formula; symmetry; case; method; remark; result
WC-type CMo; -; +1.5% biaxial (0001) strain at constant perpendicular cell length; SCAN; -; "density of electronic states g(E) within roughly 0.2 eV on either side of the Fermi level 0.204 states/eV per atom; Fermi-surface average of vF 5.691 10⁵ m/s; energy relative to the unstrained structure 10.69 meV/atom; average in-plane stress (σxx + σyy)/2 (tensile > 0) 12.12 GPa"
ZnPd2Ag; Fm-3m; on the lattice of MgPd2Ag; DFT (PBEsol); -; "density of electronic states g(E) within roughly 0.2 eV on either side of the Fermi level 0.208 states/eV per atom; Fermi-surface average of vF 8.806 10⁵ m/s"
CsMg2Sn2As3; Pmmm; -; hybrid DFT (HSE06); -; density of electronic states g(E) within roughly 0.2 eV on either side of the Fermi level 0.112 states/eV per atom
SiV; #198; -; hybrid DFT (HSE06); -; density of electronic states g(E) within roughly 0.2 eV on either side of the Fermi level 0.305 states/eV per atom
Ba3Ga4Ge2; #12; +1.5% biaxial strain parallel to (001); DFT (PBEsol); -; "density of electronic states g(E) within roughly 0.2 eV on either side of the Fermi level 0.453 states/eV per atom; energy relative to the unstrained structure 3.751 meV/atom; average in-plane stress (σxx + σyy)/2 (tensile > 0) 1.412 GPa"
Au2GaMg; #194; +1% biaxial strain parallel to (11-20); r2SCAN+rVV10; -; density of electronic states g(E) within roughly 0.2 eV on either side of the Fermi level 0.206 states/eV per atom
gamma-N3Nb4; -; -; DFT (r2SCAN); -; density of electronic states g(E) within roughly 0.2 eV on either side of the Fermi level 0.363 states/eV per atom
Co4NbTi5; #123; -; DFT (PBEsol); -; "density of electronic states g(E) within roughly 0.2 eV on either side of the Fermi level 1.104 states/eV per atom; spin polarization around the Fermi energy 3.97 %; largest local spin magnetic moment μ_spin 0.248 Bohr magnetons"
Al3Hf3PdRh2; #189; -1% biaxial strain parallel to (0001); DFT (PBEsol); -; "density of electronic states g(E) within roughly 0.2 eV on either side of the Fermi level 0.450 states/eV per atom; average in-plane stress (σxx + σyy)/2 (tensile > 0) -1.402 GPa"
Ga2Hf3; #127; -; r2SCAN+SOC; -; density of electronic states g(E) within roughly 0.2 eV on either side of the Fermi level 0.994 states/eV per atom
La2RhAl4Ge2; I4/mmm; -; DFT (PBEsol); -; "density of electronic states g(E) within roughly 0.2 eV on either side of the Fermi level 0.481 states/eV per atom; Hill shear modulus 54.68 GPa; E_Hill 135.4 GPa; elastic constant C11 167.1 GPa; elastic constant C12 48.35 GPa; elastic constant C13 40.32 GPa"
Cu3Ga2Ni3; #47; +3% biaxial (010) strain at constant perpendicular cell length; hybrid DFT (HSE06); -; density of electronic states g(E) within roughly 0.2 eV on either side of the Fermi level 0.208 states/eV per atom
InNV3; #63; -; hybrid DFT (HSE06); -; density of electronic states g(E) within roughly 0.2 eV on either side of the Fermi level 0.410 states/eV per atom
Ag3S4Zr; #215; -; MS2; -; density of electronic states g(E) within roughly 0.2 eV on either side of the Fermi level 0.858 states/eV per atom
Mn4Pt3; #146; -; HSE12s; not the ground state; "density of electronic states g(E) within roughly 0.2 eV on either side of the Fermi level 0.334 states/eV per atom; spin polarization around the Fermi energy -22.23 %; largest local spin magnetic moment μ_spin 4.560 Bohr magnetons"
Ti3STe5; P3m1; +2% biaxial strain in the (0001) plane; rev-vdW-DF2; -; "density of electronic states g(E) within roughly 0.2 eV on either side of the Fermi level 0.543 states/eV per atom; energy relative to the unstrained structure 5.630 meV/atom; average in-plane stress (σxx + σyy)/2 (tensile > 0) 1.810 GPa"
O4UY; #123; +0.8% biaxial strain parallel to (001); hybrid DFT (HSE06); doubtful; "density of electronic states g(E) within roughly 0.2 eV on either side of the Fermi level 0.114 states/eV per atom; spin polarization around the Fermi energy 100 %"
Sc5CN4; I4/m; -; r2SCAN-L; -; density of electronic states g(E) within roughly 0.2 eV on either side of the Fermi level 0.308 states/eV per atom
NbMoAuAl5; Pmm2; -; DFT-LDA; -; density of electronic states g(E) within roughly 0.2 eV on either side of the Fermi level 0.336 states/eV per atom
SiTe2; #194; -; DFT-LDA; doubtful; density of electronic states g(E) within roughly 0.2 eV on either side of the Fermi level 0.593 states/eV per atom
MnP-type MoAs; Pnma; +1% biaxial strain in the (001) plane; MS1; -; density of electronic states g(E) within roughly 0.2 eV on either side of the Fermi level 0.533 states/eV per atom
Hf4Zr2FeAs2; Amm2; -3% uniaxial strain along [010], other dimensions held; r2SCAN+SOC; -; density of electronic states g(E) within roughly 0.2 eV on either side of the Fermi level 0.810 states/eV per atom
HfS2Se2V; #164; -; DFT-LDA; -; "density of electronic states g(E) within roughly 0.2 eV on either side of the Fermi level 0.392 states/eV per atom; spin polarization around the Fermi energy 12.86 %; largest local spin magnetic moment μ_spin 0.731 Bohr magnetons"
CNNb2Zr2; #156; -; MS1; -; density of electronic states g(E) within roughly 0.2 eV on either side of the Fermi level 0.654 states/eV per atom